Calculated properties

zinc-blende GaAs, silicon–vacancy defect pair (Si_As–V_As), net spin 0 μB at charge +2 and 1 μB at charge +1
functional: HSE06 + one-dimensional multiphonon theory
remark: one charge is never the lowest (negative U); such values missed their lab check badly, and real capture can be far faster
direct multiphonon capture cross-section at 300 K (hole capture at charge +1): 2.7e-16 cm²
direct multiphonon capture cross-section at 150 K (hole capture at charge +1): 2e-16 cm²
direct multiphonon capture cross-section at 450 K (hole capture at charge +1): 2.7e-16 cm²
direct multiphonon capture coefficient at 300 K (hole capture at charge +1): 4.1e-09 cm³/s
activation energy of the capture cross-section near 300 K (hole capture at charge +1): 0.00 eV

w-AlN, lithium substituting for aluminum (Li_Al), net spin 3 μB at charge +1 and 2 μB at charge 0, in a metastable form at charge 0
functional: HSE06 + one-dimensional multiphonon theory
remark: the spin is unsure; such values missed their lab check badly, and real capture can be far faster
direct multiphonon capture cross-section at 300 K (hole capture at charge 0): 1.5e-14 cm²
direct multiphonon capture cross-section at 150 K (hole capture at charge 0): 2.2e-14 cm²
direct multiphonon capture cross-section at 450 K (hole capture at charge 0): 1.1e-14 cm²
direct multiphonon capture coefficient at 300 K (hole capture at charge 0): 1.4e-07 cm³/s
activation energy of the capture cross-section near 300 K (hole capture at charge 0): -0.02 eV

anatase TiO2 [I41/amd], scandium substituting for titanium (Sc_Ti), net spin 1 μB at charge 0 and 0 μB at charge -1
functional: r2SCAN + one-dimensional multiphonon theory with HSE06 coupling
remark: the same atoms are lower as another defect; the host also self-traps holes; from an extrapolated curve; such values missed their lab check badly, and real capture can be far faster
direct multiphonon capture cross-section at 300 K (hole capture at charge -1): 1.8e-16 cm²

monoclinic ZrO2 [P21/c], platinum substituting for zirconium (Pt_Zr), net spin 0 μB at charge -2 and 1 μB at charge -3
functional: DD-r2SCAN + one-dimensional multiphonon theory with HSE06 coupling
remark: one charge is never the lowest (negative U); from an extrapolated curve; other routes probably dominate; such values missed their lab check badly, and real capture can be far faster
direct multiphonon capture cross-section at 300 K (electron capture at charge -2): 1.4e-21 cm²

zinc-blende SiGe, vacancy–fluorine defect pair (V_Si–F_i), an ordered alloy, net spin 1 μB at charge 0 and 2 μB at charge -1
functional: r2SCAN + one-dimensional multiphonon theory with HSE06 coupling
remark: the same atoms are lower as another defect; the spin is unsure; from an extrapolated curve; other routes probably dominate; such values missed their lab check badly, and real capture can be far faster
direct multiphonon capture cross-section at 300 K (hole capture at charge -1): 1.4e-18 cm²

rutile SnO2 [P42/mnm], osmium substituting for tin (Os_Sn), net spin 0 μB at charge +2 and 1 μB at charge +1, in a metastable form at charge +1
functional: r2SCAN + one-dimensional multiphonon theory with HSE06 coupling
remark: other routes probably dominate; such values missed their lab check badly, and real capture can be far faster
direct multiphonon capture cross-section at 300 K (hole capture at charge +1): 1.1e-23 cm²

C [Fd-3m], carbon–hydrogen defect pair (C_i–H_i), net spin 0 μB at charge +1 and 1 μB at charge 0
functional: HSE06 + one-dimensional multiphonon theory
remark: other routes probably dominate; such values missed their lab check badly, and real capture can be far faster
direct multiphonon capture cross-section at 300 K (hole capture at charge 0): 3.2e-23 cm²
direct multiphonon capture cross-section at 150 K (hole capture at charge 0): 3.5e-23 cm²
direct multiphonon capture cross-section at 450 K (hole capture at charge 0): 4.9e-23 cm²
direct multiphonon capture coefficient at 300 K (hole capture at charge 0): 4.8e-16 cm³/s
activation energy of the capture cross-section near 300 K (hole capture at charge 0): 0.01 eV

wurtzite GaN [P63mc], sulfur–vacancy defect pair (S_N–V_N), net spin 1 μB at charge +1 and 0 μB at charge 0
functional: r2SCAN + one-dimensional multiphonon theory with HSE06 coupling
remark: other routes probably dominate; such values missed their lab check badly, and real capture can be far faster
direct multiphonon capture cross-section at 300 K (hole capture at charge 0): 3.5e-21 cm²

α-quartz GeO2 [P3121], boron substituting for germanium (B_Ge), net spin 2 μB at charge +1 and 1 μB at charge 0, in a metastable form at charge 0
functional: HSE06 + one-dimensional multiphonon theory
remark: the same atoms are lower as another defect; the carrier changes its orbital on the way; from an extrapolated curve; such values missed their lab check badly, and real capture can be far faster
direct multiphonon capture cross-section at 300 K (hole capture at charge 0): 2.9e-16 cm²
direct multiphonon capture cross-section at 150 K (hole capture at charge 0): 2.4e-16 cm²
direct multiphonon capture cross-section at 450 K (hole capture at charge 0): 3.2e-16 cm²
direct multiphonon capture coefficient at 300 K (hole capture at charge 0): 1.1e-09 cm³/s
activation energy of the capture cross-section near 300 K (hole capture at charge 0): 0.01 eV

2H-MoS2, vacancy on the sulfur sublattice (V_S), net spin 0 μB at charge 0 and 1 μB at charge -1
functional: r2SCAN + one-dimensional multiphonon theory with HSE06 coupling
remark: may be a broken-symmetry spin state; from an extrapolated curve; other routes probably dominate; such values missed their lab check badly, and real capture can be far faster
direct multiphonon capture cross-section at 300 K (electron capture at charge 0): 4.8e-18 cm²

diamond cubic Si, gallium–indium defect pair (Ga_Si–In_Si), net spin 1 μB at charge -1 and 0 μB at charge -2
functional: DD-r2SCAN + one-dimensional multiphonon theory with HSE06 coupling
remark: the pair isn't bound at some charges; depends on where the coupling is taken; such values missed their lab check badly, and real capture can be far faster
direct multiphonon capture cross-section at 300 K (electron capture at charge -1): 9e-19 cm²

sapphire (Al2O3), sodium substituting for aluminum (Na_Al), net spin 1 μB at charge -1 and 0 μB at charge -2
functional: HSE06 + one-dimensional multiphonon theory
remark: the carrier changes its orbital on the way; from an extrapolated curve; near or past the s-wave limit, so it only shows fast capture; such values missed their lab check badly, and real capture can be far faster
direct multiphonon capture cross-section at 300 K (hole capture at charge -2): 3.6e-13 cm²
direct multiphonon capture cross-section at 150 K (hole capture at charge -2): 6.9e-13 cm²
direct multiphonon capture cross-section at 450 K (hole capture at charge -2): 2.5e-13 cm²
direct multiphonon capture coefficient at 300 K (hole capture at charge -2): 2.9e-06 cm³/s
activation energy of the capture cross-section near 300 K (hole capture at charge -2): -0.02 eV

tetragonal SrTiO3, iridium substituting for titanium (Ir_Ti), net spin 3 μB at charge +2 and 2 μB at charge +1
functional: HSE06 + one-dimensional multiphonon theory
remark: the carrier changes its orbital on the way; depends on the cell's size; may include a distortion of the host itself; depends on where the coupling is taken; such values missed their lab check badly, and real capture can be far faster
direct multiphonon capture cross-section at 300 K (hole capture at charge +1): 2.1e-17 cm²
direct multiphonon capture cross-section at 150 K (hole capture at charge +1): 1.8e-17 cm²
direct multiphonon capture cross-section at 450 K (hole capture at charge +1): 2.4e-17 cm²
direct multiphonon capture coefficient at 300 K (hole capture at charge +1): 1.4e-10 cm³/s
activation energy of the capture cross-section near 300 K (hole capture at charge +1): 0.01 eV

cubic Y2O3 [Ia-3], silicon substituting for yttrium (Si_Y), on the Y site with 6 O neighbours at a mean 2.28 Å, net spin 0 μB at charge -1 and 1 μB at charge -2, in a metastable form at charge -1
functional: r2SCAN + one-dimensional multiphonon theory with HSE06 coupling
remark: it has rearranged away from the named sites; other routes probably dominate; such values missed their lab check badly, and real capture can be far faster
direct multiphonon capture cross-section at 300 K (electron capture at charge -1): 3.2e-19 cm²

Hf1 O4 Zr1 [Pc], tungsten–hydrogen defect pair (W_Hf–H_i), net spin 2 μB at charge -1 and 1 μB at charge -2, in a metastable form at charge -2
functional: HSE06 + one-dimensional multiphonon theory
remark: such values missed their lab check badly, and real capture can be far faster
direct multiphonon capture cross-section at 300 K (electron capture at charge -1): 1.9e-16 cm²
direct multiphonon capture cross-section at 150 K (electron capture at charge -1): 5.8e-17 cm²
direct multiphonon capture cross-section at 450 K (electron capture at charge -1): 3e-16 cm²
direct multiphonon capture coefficient at 300 K (electron capture at charge -1): 1.6e-09 cm³/s
activation energy of the capture cross-section near 300 K (electron capture at charge -1): 0.03 eV

hexagonal La2O3 [P-3m1], bismuth substituting for lanthanum (Bi_La), net spin 0 μB at charge +2 and 1 μB at charge +1
functional: r2SCAN + one-dimensional multiphonon theory with HSE06 coupling
remark: one charge is never the lowest (negative U); one vibration describes it poorly; the host also self-traps holes; from an extrapolated curve; such values missed their lab check badly, and real capture can be far faster
direct multiphonon capture cross-section at 300 K (hole capture at charge +1): 1.6e-18 cm²

O4 Si1 Zr1 [I41/amd], nitrogen substituting for oxygen (N_O), net spin 0 μB at charge +1 and 1 μB at charge 0
functional: HSE06 + one-dimensional multiphonon theory
remark: one charge is never the lowest (negative U); the same atoms are lower as another defect; a lower electronic state was found; the carrier changes its orbital on the way; one vibration describes it poorly; other routes probably dominate; such values missed their lab check badly, and real capture can be far faster
direct multiphonon capture cross-section at 300 K (hole capture at charge 0): 1.7e-19 cm²
direct multiphonon capture cross-section at 150 K (hole capture at charge 0): 9.9e-23 cm²
direct multiphonon capture cross-section at 450 K (hole capture at charge 0): 2.7e-18 cm²
direct multiphonon capture coefficient at 300 K (hole capture at charge 0): 1e-12 cm³/s
activation energy of the capture cross-section near 300 K (hole capture at charge 0): 0.21 eV

quartz (SiO2) [P3221], vacancy–hydrogen defect pair (V_O–H_i), net spin 0 μB at charge +1 and 1 μB at charge 0
functional: r2SCAN + one-dimensional multiphonon theory with HSE06 coupling
remark: one charge is never the lowest (negative U); one vibration describes it poorly; from an extrapolated curve; such values missed their lab check badly, and real capture can be far faster
direct multiphonon capture cross-section at 300 K (electron capture at charge +1): 1.4e-14 cm²

4H-SiC [P63mc], vacancy–fluorine defect pair (V_Si–F_i), on the hexagonal site of Si, net spin 0 μB at charge +1 and 1 μB at charge 0
functional: HSE06 + one-dimensional multiphonon theory
remark: the same atoms are lower as another defect; the spin is unsure; the carrier changes its orbital on the way; from an extrapolated curve; such values missed their lab check badly, and real capture can be far faster
direct multiphonon capture cross-section at 300 K (hole capture at charge 0): 1.8e-14 cm²
direct multiphonon capture cross-section at 150 K (hole capture at charge 0): 2.8e-14 cm²
direct multiphonon capture cross-section at 450 K (hole capture at charge 0): 1.3e-14 cm²
direct multiphonon capture coefficient at 300 K (hole capture at charge 0): 1.6e-07 cm³/s
activation energy of the capture cross-section near 300 K (hole capture at charge 0): -0.02 eV

h-BN, aluminum substituting for boron (Al_B), net spin 1 μB at charge -1 and 0 μB at charge -2
functional: HISS + one-dimensional multiphonon theory with HSE06 coupling
remark: one charge is never the lowest (negative U); the repulsion is overstated; such values missed their lab check badly, and real capture can be far faster
direct multiphonon capture cross-section at 300 K (electron capture at charge -1): 3e-20 cm²

wurtzite ZnO [P63mc], gold substituting for zinc (Au_Zn), net spin 1 μB at charge 0 and 0 μB at charge -1
functional: r2SCAN + one-dimensional multiphonon theory with HSE06 coupling
remark: from an extrapolated curve; other routes probably dominate; near or past the s-wave limit, so it only shows fast capture; depends on where the coupling is taken; such values missed their lab check badly, and real capture can be far faster
direct multiphonon capture cross-section at 300 K (hole capture at charge -1): 1.1e-13 cm²

monoclinic HfO2 [P21/c], Si on Hf's site next to W on Hf's site, net spin 2 μB at charge -2 and 1 μB at charge -3, in a metastable form at charge -2
functional: HISS + one-dimensional multiphonon theory with HSE06 coupling
remark: the pair isn't bound at some charges; such values missed their lab check badly, and real capture can be far faster
direct multiphonon capture cross-section at 300 K (electron capture at charge -2): 1.6e-18 cm²

rhombohedral LaAlO3 [R-3c], Co on Al's site, net spin 0 μB at charge 0 and 1 μB at charge -1, in a metastable form at charge -1
functional: DD-r2SCAN + one-dimensional multiphonon theory with HSE06 coupling
remark: a lower electronic state was found; a real capture probably passes through an excited state; other routes probably dominate; such values missed their lab check badly, and real capture can be far faster
direct multiphonon capture cross-section at 300 K (hole capture at charge -1): 1.7e-23 cm²

Ga1 In1 O4 Zn1 [P2/m], fluorine–fluorine defect pair (F_O–F_i), with its cations ordered, on the O site with 2 Ga + 2 Zn neighbours at a mean 1.99 Å, net spin 2 μB at charge +2 and 1 μB at charge +1, in a metastable form at charge +1
functional: HISS + one-dimensional multiphonon theory with HSE06 coupling
remark: from an extrapolated curve; other routes probably dominate; such values missed their lab check badly, and real capture can be far faster
direct multiphonon capture cross-section at 300 K (electron capture at charge +2): 6.9e-24 cm²